Calculated properties

| Compound | Space group | Functional | Bulk modulus K [GPa] |
|---|---|---|---|
| La$_{6}$Y$_{5}$Mg | Immm, No. 71 | r2SCAN | 31 |
| YBiIrO6 | P-31c | r2SCAN | 118 |
| Co4InSe8 | F-43m | r2SCAN | 68 |
| Ti$_{5}$VS$_{10}$ | P-1, No. 2 | r2SCAN | 57 |